gallium nitride, N_i-B_Ga, charge -1, atom: N with 1 B at 1.44 Å, 1 N at 1.47 Å and 1 Ga at 2.00 Å, part of the defect by r²SCAN ΔSCF (remark: such values missed their lab check) => N 1s core-level binding energy shift from the defect-free crystal -1.01 eV, initial-state N 1s binding-energy shift with respect to the pristine crystal -1.47 eV, final-state term of the N 1s CLS (referenced to the defect-free bulk) 0.46 eV
β-Si3N4 in P63/m, Rh on Si's site, charge +1, atom: N with 2 Si at 1.75 to 1.76 Å and 1 Rh at 1.82 Å, 1.8 Å from the defect by HSE06 ΔSCF on r²SCAN geometries (remark: such values missed their lab check) => ΔEB(N 1s) relative to the same site in the perfect lattice 1.29 eV, N 1s XPS chemical shift vs. the mean of all nitrogen sites in the defect-free crystal 0.98 eV
amorphous SiO2 with 4.1 OH per nm², N atom (bonded to 2 C and Al) of intact adsorbed Al(NMe2)3, coverage 0.69 per nm² by PBEsol ΔSCF on r²SCAN+rVV10 geometries (remark: not checked against measurements; one small patch, and a learned potential made the glass; the surface is metastable, as it has a lower form; at best metastable, as a reacted form is lower) => N 1s ΔBE vs. N bonded to 2 C and Al in the gas-phase TDMAA monomer -0.18 eV
Ru(0001)-(2×2) with 0.25 ML of O in hcp sites, N atom (bonded to H and 2 C, and to Ru of the surface) of intact adsorbed HNMe2, adsorption density 0.99 nm⁻² by r²SCAN ΔSCF on r²SCAN+rVV10 geometries (remark: not checked against measurements) => core-level N 1s binding-energy shift (relative to N bonded to H and 2 C in gaseous HNMe2, after adding the adsorbate-free surface's work function) 0.10 eV, initial-state part of the N 1s shift (relative to N bonded to H and 2 C in gaseous HNMe2, after adding the adsorbate-free surface's work function) 3.04 eV, final-state (screening) part of the N 1s shift (relative to N bonded to H and 2 C in gaseous HNMe2, after adding the adsorbate-free surface's work function) -2.94 eV
bare Mo(110) surface, N atom (bonded to 2 C and Hf, and to Mo of the surface; one of 3 alike) of intact adsorbed Hf(NMe2)4, adsorption density 0.89 nm⁻² by RPBE ΔSCF on r²SCAN+rVV10 geometries (remark: not checked against measurements) => binding-energy shift ΔEB of the N 1s level from that of N bound to 2 C and Hf in gaseous Hf[N(CH3)2]4 after addition of the adsorbate-free surface's work function φ 0.27 eV
bare, unpassivated (0001) surface of the α polymorph of Al2O3, N atom (bonded to 3 H, and to Al of the surface) of intact adsorbed NH3, adsorption density 0.73 nm⁻² by r²SCAN ΔSCF on r²SCAN+rVV10 geometries (remark: not checked against measurements) => N 1s core-level shift with respect to N bound to 3 H atoms in gaseous NH3 1.84 eV, initial-state contribution to the N 1s core-level shift relative to N bonded to 3 H in gas-phase NH3 2.97 eV, final-state effect on the N 1s core-electron binding energy shift from N bonded to 3 H in gaseous NH3 -1.13 eV
aluminum nitride, P_N center, charge 0, atom: N with 4 Al at 1.90 to 1.91 Å, 4.9 Å from the defect by HSE06 ΔSCF on r²SCAN geometries (remark: such values missed their lab check) => N 1s core-level binding energy shift from the defect-free crystal 0.16 eV
clean Si-Co-Si trilayer-terminated CoSi2(111), N atom (bonded to 2 C and Hf, and to Si of the surface; one of 3 alike) of intact adsorbed Hf(NEtMe)4, adsorption density 0.91 nm⁻² by RPBE ΔSCF on r²SCAN+rVV10 geometries (remark: not checked against measurements) => core-level N 1s binding-energy shift (relative to N bonded to 2 C and Hf in gaseous Hf(NEtMe)4, after adding the adsorbate-free surface's work function) 1.25 eV
hydroxylated monoclinic HfO2(001), with 7.6 bridging OH per nm², N atom (in C6H16HfN2; bonded to 2 C and Hf) of the adsorbed product of the step O-H* + O-Hf(NEtMe)3* → (O)2Hf(NEtMe)2* + HNEtMe (earlier: Hf(NEtMe)4 binds at O-H and loses NEtMe as HNEtMe), coverage 0.95 per nm² by HSE06 ΔSCF on r²SCAN+rVV10 geometries (remark: not checked against measurements; the product may have lower forms) => EB(N 1s) − EB(N 1s of N bonded to 2 C and one Hf in gaseous TEMAH) -0.07 eV
disilicon dinitride oxide in Cmc2_1, V_O center, charge -2, atom: N with 3 Si at 1.67 to 1.77 Å, 2.8 Å from the defect by HSE06 ΔSCF on r²SCAN geometries (remark: such values missed their lab check) => N 1s core-level binding energy shift from the defect-free crystal -2.68 eV
TiN(111) with a complete O monolayer at the would-be N positions and 1/3 ML of H bound to O, N atom (bonded to 2 H, and to Ti of the surface) of intact adsorbed NH2, adsorption density 1.08 nm⁻² by RPBE ΔSCF on r²SCAN+rVV10 geometries (remark: not checked against measurements; an idealized termination; at best metastable, as a reacted form is lower; a bond of the surface opens; the hole is probably overscreened in this small cell) => nitrogen 1s core-electron binding energy shift (ΔCEBE) from N bonded to 3 H in gaseous NH3, after addition of the work function of the surface without adsorbate -3.43 eV
bare a-InGaZnO4 surface, N atom (bonded to 2 C and Hf) of intact adsorbed HfCp(NMe2)3, adsorption density 0.86 nm⁻² by HSE06 ΔSCF on r²SCAN+rVV10 geometries (remark: not checked against measurements; one small patch, and a learned potential made the glass) => N 1s BE shift with respect to N attached to 2 C and one Hf in the free CpHf(NMe2)3 molecule 0.60 eV